{"compound": "CaScS2", "space_group": "P63/mmc", "system": "on the lattice of CaYS2", "method": "r²SCAN", "basal-plane ρe-ph at 300 K [micro-ohm cm]": 45.01, "c-axis resistivity due to electron-phonon scattering at 300 K [micro-ohm cm]": 48.21, "electron-phonon coupling constant λ": 0.409, "electronic MFP λe (T = 300 K) [nm]": 4.229}
{"compound": "LaHfNi2Ge2", "space_group": "P-3m1, #164", "system": "lattice fixed to that of LaTiNi2Ge2", "method": "GGA-PBEsol", "basal-plane ρe-ph at 300 K [micro-ohm cm]": 42.70, "c-axis resistivity due to electron-phonon scattering at 300 K [micro-ohm cm]": 41.18, "electron-phonon coupling constant λ": 0.433, "electronic MFP λe (T = 300 K) [nm]": 4.643}
{"compound": "NiAu3", "space_group": "P4/mmm, #123", "method": "r²SCAN", "basal-plane ρe-ph at 300 K [micro-ohm cm]": 3.524, "c-axis resistivity due to electron-phonon scattering at 300 K [micro-ohm cm]": 3.265, "electron-phonon coupling constant λ": 0.108, "electronic MFP λe (T = 300 K) [nm]": 30.85}
{"compound": "TiNbMo6", "space_group": "P4/mmm, #123", "method": "r²SCAN", "basal-plane ρe-ph at 300 K [micro-ohm cm]": 6.323, "c-axis resistivity due to electron-phonon scattering at 300 K [micro-ohm cm]": 6.214, "electron-phonon coupling constant λ": 0.309, "electronic MFP λe (T = 300 K) [nm]": 12.95}